Simulation summary

r2SCAN gives an O atom (bonded to 1 In, 1 Ga and 2 Zn; 3.47 Å from the defect) at interstitial H (charge +1; as a hydroxyl; nearest metals Zn at 2.4 Å, Zn at 2.5 Å, Zn at 2.7 Å, In at 3.1 Å and Ga at 3.4 Å) in amorphous InGaZnO4 with a low mass density of 5.53 g cm⁻³ (remark: not checked against measurements; a learned potential made the glass; includes a lasting rearrangement of the glass; without the cell's charged background, about 0.2 eV higher per unit of positive charge; with the core hole its sign may differ) an O 1s binding energy shift without final-state effects, relative to the O average in the defect-free film of 0.36 eV and an initial-state ΔBE(O 1s) vs. the same atom without the defect of 0.09 eV.